Calculated properties

Si: silicon with 1 P added and 3 Si removed, in charge state −1, structure 8d40e9
functional: PBEsol
energy change from the start: 0.00 eV